KGaPo2 [I4/mcm], Pb substituting for Ga, 1 in 8 / BEEF-vdW (remark: doubtful) / net spin moment of the cell 0.486 μB / largest spin moment on one atom 0.038 μB
anorpiment (As2S3), substitutional bromine on the sulfur site (site 5 of 6), on 1 of 24 sublattice sites / v2-sregTM / net spin moment of the cell 1.003 μB / largest spin moment on one atom 0.299 μB